Calculated properties

Q: What does DFT-LDA give for orthorhombic TaPdPt$_2$ (Pmmn, No. 59)?
A: The magnetic moment is 0.00 μB/atom.

Task: estimate the r2SCAN, harmonic result for cubic CsWN$_2$ (Fd$\bar{3}$m, No. 227).
Answer: lowest optical phonon at Γ (negative if imaginary) by r2SCAN 51 cm⁻¹, highest phonon at Γ without the LO shift by r2SCAN 1036 cm⁻¹, lowest phonon among the waves that double the cell (negative if imaginary) by r2SCAN -28 cm⁻¹, most imaginary phonon (negative, or 0 if there is none) by r2SCAN -28 cm⁻¹ and top of the phonon spectrum by r2SCAN 1036 cm⁻¹

Task: estimate the r²SCAN result for HfAl2 (Fd-3m) (no spin).
Answer: volume 17.1 Å³/atom

Q: What does r2SCAN+U give for triclinic Ca$_8$Mo$_{15}$O$_{32}$Se (P1, No. 1)?
A: The shear modulus is 28 GPa and the Young's modulus is 78 GPa.

Task: estimate the r²SCAN result for MnCo2Al4 (R-3m).
Answer: mean energy of a set of vacancies 1.67 eV

Task: estimate the the study of a defect (r2SCAN, against HSE06's band edges) result for Ni on Al's site in Al2SnO5 (Cmcm).
Answer: defect's formation energy in mid-gap, under the growth that favours it 0.87 eV

Task: estimate the HSE result for rhombohedral Li$_7$TaO$_6$ (R3, No. 146).
Answer: formation energy -2.27 eV/atom

Q: What does r²SCAN give for orthorhombic Cu2 Mn5 Nd1 O12 (Immm, #71)?
A: The density is 6.24 g/cm³, the energy above competing phases is 13 meV/atom and the states at Fermi level is 0.20 per eV per atom.